Computed values

r2SCAN+rVV10 predicts that the band of the bend of OH bonded to Mo (the higher in wavenumber of 2 such; one mode per cell) at the reacting site after the step O-MoCl3(OH)* + H2O → O-MoCl2(OH)2* + HCl (earlier: MoCl5 binds at O-H and loses Cl as HCl, then H2O replaces the grafted group's Cl with OH, releasing HCl) on α-cristobalite SiO2(101) with a single-silanol density of 4.9 nm⁻² (1.6 nm² cell) (remark: not checked against measurements; the product may have lower forms) has an integrated IR absorption intensity per cell, polarised along the surface normal of 0.0 km/mol.